Simulation summary

Calculations on a (001) film of CoNi2Al2 (about 7 Å thick (on the ordered crystal's own axes), with Ag for the outermost Ni) with PBEsol+SOC yield a density of states within about 0.2 eV of the Fermi energy of 0.364 states/eV per atom, a highest spin moment of any atom of 0.338 Bohr magnetons and a highest atom-resolved orbital moment m_L in absolute value of 0.011 Bohr magnetons. With PBEsol, we obtain for the monoclinic Sr3Au2In7(100) surface (C2/m) (10.0 Å thin film) a density of states within about 0.2 eV of the Fermi energy of 0.523 states/eV per atom. With r2SCAN+rVV10, we obtain for a nanosheet of monoclinic HfZr2STe5 (Cm) (1 layer thick) a density of states within about 0.2 eV of the Fermi energy of 0.198 states/eV per atom. With LDA, we obtain for monoclinic In4Bi (C2/m) a density of states within about 0.2 eV of the Fermi energy of 0.452 states/eV per atom.